DFT results

With HSE, we obtain for PdCs₂As₂ in Cmcm a calculated bandgap energy of 1.48 eV. Calculations on Hf₄LuN₅ in R3̄m with r2SCAN, intrinsic part, bands filled at 300 K yield a r2SCAN spin Hall conductivity with spin polarization parallel to the spin current of 43 ħ/e S/cm and a spin Hall conductivity (r2SCAN) of -22 ħ/e S/cm. Calculations on BiLaCaSrO₆ in Pc with an optimally tuned hybrid with spin-orbit coupling yield a calculated bandgap energy of 4.59 eV. With r²SCAN, we obtain for Y₄Sb₃Se in Cmmm a crystal density of 5.83 g cm⁻³, an E_compound − E_competing phases of 5 meV per atom, a cohesive energy per atom of 4.90 eV atom⁻¹ and a D(EF) of 0.24 per eV per atom. With r²SCAN, we obtain for In₇Pt₂Gd in I4/mmm a crystal density of 9.78 g cm⁻³, an E_compound − E_competing phases of -13 meV per atom, a cohesive energy per atom of 3.81 eV atom⁻¹ and a D(EF) of 0.29 per eV per atom. With r²SCAN, we obtain for AlV₂B₆ in P6/mmm a crystal density of 4.47 g cm⁻³, an E_compound − E_competing phases of 27 meV per atom, a cohesive energy per atom of 6.07 eV atom⁻¹ and a D(EF) of 0.24 per eV per atom. Calculations on GaV₄C₃ in P6₃/mmc with r²SCAN yield an E_form of -0.60 eV atom⁻¹. With r²SCAN, we obtain for Er₅GeS₅ in C2/m (remark: 4f levels left out) a calculated bandgap energy of 0.00 eV.